Simulation summary

Compound, Space group, Theory, Remark, Energy difference ΔE with respect to the Pmmn ordered configuration [meV per atom]
TeSeO4, Pmm2, B1WC, doubtful: it includes the strain energy of another functional's geometry, 6.368
nickel monosilicide (NiSi), C2, LAK, doubtful: it includes the strain energy of another functional's geometry, 177.9
MoNbS4, Amm2, PET-OMAD-S (machine-learned potential), doubtful: it includes the strain energy of another functional's geometry, 23.18
ordered MgS0.5Se0.5, P4/mmm, PBEsol, -, 11.03
ordered Rb0.5K0.5C, P-1, PBEsol+D3, doubtful: it includes the strain energy of another functional's geometry, 27.55
NbMoSe4, Amm2, r2SCAN, doubtful: it includes the strain energy of another functional's geometry, 2.136
La2AsSe, Fmmm, HISS, doubtful: it includes the strain energy of another functional's geometry, -2.315
InAu2Bi, Amm2, PET-OMat-S (machine-learned potential), -, 15.75
Au2SnBi, Amm2, optPBE-vdW, doubtful: it includes the strain energy of another functional's geometry, 13.21
Pt2GeSn, Amm2, HSE12, doubtful: it includes the strain energy of another functional's geometry, 35.53
Nb4MnRu, Pmma, AM05, doubtful: it includes the strain energy of another functional's geometry, 4.154